Calculated properties

Q: What does r2SCAN+rVV10 give for the (001) surface of Th4AlGe in I422?
A: The γ_surf is 1.54 J/m².

Task: estimate the HSE06 result for trigonal Ba3N4O9Si6 in No. 143.
Answer: calculated electronic band gap 6.05 eV

Task: estimate the r2SCAN result for tetragonal Ge2HfZr2 in No. 127.
Answer: bulk modulus 134 GPa

Q: What does PBEsol give for tetragonal SeTaTi in No. 129?
A: The shear modulus is 50 GPa and the tensile modulus is 122 GPa.